DFT (r2SCAN) gives monoclinic ZrO₂ (P21/c) in which aluminum takes 6.25% of the metal sites by successively filling neighboring metal planes normal to the polar phase's c axis and is compensated by vacancies at 1.56% of the oxygen positions (stress-free, Zr30Al2O63 cell) a mean static dielectric constant at fixed strain of 19.5, a smallest principal static relative permittivity, strain-clamped of 16.7, an ε_2^S (static, ε_1^S ≤ ε_2^S ≤ ε_3^S, principal values) of 19.8 and a maximum principal static dielectric constant, strain-clamped of 21.9.

r²SCAN+rVV10 with PBEsol's Born charges and ε∞ predicts that (In, Mo) co-doped rutile TiO₂ with 2 In and 1 Mo on Ti sites in 16 formula units (lowest arrangement found, stress-free, space group P1, the ideal rutile cell's axes a ≤ b, single domain at 0 K and fixed strain) (remark: this method missed its lab check; the rutile cell can't hold a distortion that may lower it; undoped rutile TiO2 comes out much too soft) has a mean static dielectric constant ε_0 of 118, a static dielectric constant along a of 86.5, an ε_b(0) of 86.9 and a static k value in the c direction of 181.

hybrid DFT (HSE06) gives Sr/W co-substituted Pca2₁ Hf₀.₅Zr₀.₅O₂ (Sr on 3.12% of cation sites, W on 3.12% of cation sites) (stress-free, one quasi-random Hf15Zr15SrWO64 cell) a mean static dielectric constant at fixed strain of 24.4, a static dielectric constant for E ∥ a (long axis), clamped cell of 20.6, a low-frequency dielectric constant along [010], clamped cell of 26.4 and a polar-axis (c) static dielectric constant, strain-clamped of 26.1.

DFT-PBEsol predicts that anatase TiO2 with 1 Gd for Ti and 1 Ta for Ti in 16 formula units (lowest arrangement found, stress-free, space group P1, the ideal anatase cell's axes a ≤ b, single domain at 0 K and fixed strain) (remark: the same calculation in r2SCAN+rVV10 missed its lab check; the cell is polar, so this may be a frozen ferroelectric's response) has a mean static dielectric constant ε_0 of 49.5, a static dielectric constant along a of 55.6, an ε_b(0) of 60.6 and a static k value in the c direction of 32.3.